First-principles data

compound, space group, case, theory, remark, result
orthorhombic Ba₅Pd₂Au, "Fmmm, orthorhombic", -, PBEsol, doubtful: it relaxed to a cell whose proportions differ from the given one's by over 8%, DOS near EF (about ±0.4 eV) 0.728 states/eV per atom
HfNb2AlC2, P63/mmc, "Cr substituting for Nb, 25% Cr", PBEsol, -, DOS near EF (about ±0.4 eV) 0.425 states/eV per atom; spin polarisation of the electronic states near the Fermi level 16.41 %; total magnetic moment per cell 1.157 μB; maximum spin magnetic moment on a single atom 1.123 μB